DFT results

When Br1 Cl1 Rb1 in #139 is calculated with r²SCAN+rVV10, the ⟨q_Bader⟩(Rb) is 0.86 e, the ⟨q_Bader⟩(Br) is -0.15 e and the ⟨q_Bader⟩(Cl) is -0.71 e.

When Mg2 S6 Tl2 U1 in #12 is calculated with r²SCAN+rVV10 shifted to the HSE06 gap, the refractive index at 589 nm for light polarized at 11° to a is 2.77, the refractive index along the b axis at 589 nm is 2.93 and the principal refractive index at 589 nm (axis inclined 28° to c) is 2.95.

When Rb2LiVCl6 in C2/m is calculated with r²SCAN+U, the pressure coefficient of the band gap dE_g/dP is -23.2 meV/GPa, the calculated dE_g/d ln V is 0.52 eV, the calculated dE_g^dir/d ln V is 0.43 eV, the relative change in magnetic moment per unit volumetric strain, (dM/M)/(dV/V) is 0.05 and the K is 22.2 GPa.

We ran r²SCAN on Sc7 Zr2 in #63 and found that its plasma frequency is 2.02 eV, its root-mean-square Fermi velocity is 1.93 ×10⁵ m/s, its resistivity–mean free path product (ρλ) is 25.2 ×10⁻¹⁶ Ω m², its lowest Drude plasma frequency is 1.81 eV, its max. plasma freq. is 2.19 eV and its ρ × λ (best axis) is 22.1 ×10⁻¹⁶ Ω m².

We ran r²SCAN on Ca1 Eu1 F8 Li2 in #82 and found that its saturation magnetization is 0.40 T.

When LaAu2Al3 in P6/mmm is calculated with r²SCAN, the ⟨q_Bader⟩(La) is 1.53 e, the ⟨q_Bader⟩(Au) is -2.28 e and the ⟨q_Bader⟩(Al) is 1.01 e.

We ran HSE06 on TlZnBr3 in P1 and found that its calculated minimum direct band gap is 4.51 eV, its calculated band-gap energy (incl. SOC) is 4.03 eV and its calculated SOC-corrected minimum direct gap is 4.07 eV.

When Cl6 Pu1 U1 in #148 is calculated with r²SCAN+U, the calculated minimum direct band gap is 0.69 eV and the calculated band-gap energy (incl. SOC) is 0.63 eV.

When Mo6 Nb2 W3 in #12 is calculated with r²SCAN, the reflectivity at 450 nm is 58 %, the reflectivity at 550 nm is 59 %, the reflectivity at 633 nm is 61 % and the reflectivity at 650 nm is 62 %.

When Ge1 Se4 Zn2 in #82 is calculated with r²SCAN shifted to the HSE06 gap, the refractive index in the long-wavelength limit is 2.64, the high-frequency dielectric constant ε_∞ is 6.98, the index of refraction at 589 nm is 2.97, the birefringence in the long-wavelength limit is 0.041, the Δn at 589 nm is 0.030 and the photon energy at which the direct absorption coefficient reaches 1 μm⁻¹ is 2.07 eV.

We ran r²SCAN on Al3 Cu2 La1 in #63 and found that its imaginary part of the interband dielectric function at 0.5 eV is 53, its imaginary part of the interband dielectric function at 0.75 eV is 61, its imaginary part of the interband dielectric function at 1 eV is 59, its imaginary part of the interband dielectric function at 1.25 eV is 41, its imaginary part of the interband dielectric function at 1.5 eV is 32 and its imaginary part of the interband dielectric function at 2 eV is 24.

When I2 La2 Pb1 in #164 is calculated with r²SCAN+rVV10 shifted to the HSE06 gap, the calculated absorption edge offset above E_g is 0.25 eV, the photon energy at which the direct absorption coefficient reaches 10 μm⁻¹ is 0.83 eV, the 589 nm absorption coefficient due to k-conserving transitions is 21 per μm and the ideal PCE at 0.5 μm absorber thickness (direct transitions only) is 11.1 %.